crystal & system & functional & remark & result \\
\hline
InGaZnO4 with an amorphous structure & O atom (bonded to 2 In, 1 Ga and 1 Zn; 2.98 Å from the defect) at an O vacancy holding one H (charge +1; as H on metal; the missing O was bonded to 2 Ga and 1 Zn; nearest metals Ga at 1.8 Å, Zn at 1.8 Å, Ga at 2.9 Å, Zn at 3.8 Å and Ga at 3.9 Å) & DFT (r2SCAN) & not checked against measurements; a learned potential made the glass; without the cell's charged background, about 0.2 eV higher per unit of positive charge; with the core hole its sign may differ & initial-state chemical shift of the O 1s binding energy from its mean in the defect-free film 0.31 eV; change in the atom's initial-state O 1s binding energy on introducing the defect 0.07 eV \\
α-cristobalite SiO2(101) with 4.9 single silanols per nm² & reaction O-SiH2(NHtBu)* + NH3 → O-SiH2(NH2)* + tBuNH2 (co-reactant's ligand exchange; following O-H* + SiH2(NHtBu)2 → O-SiH2(NHtBu)* + tBuNH2; the grafted Si is bonded to one O of the surface), 1.63 nm² cell & transition-state theory on ωB97M-V//r²SCAN+rVV10 & r2SCAN+rVV10 missed its lab check on barriers; a higher saddle may lie on the way; a lower path may exist; the products lie above the transition state & log10 of the surface reaction rate constant in s⁻¹, starting from the adsorbed state, at 300 °C 3.7; log10 of the surface reaction rate constant in s⁻¹, starting from the adsorbed state, at 400 °C 4.8 \\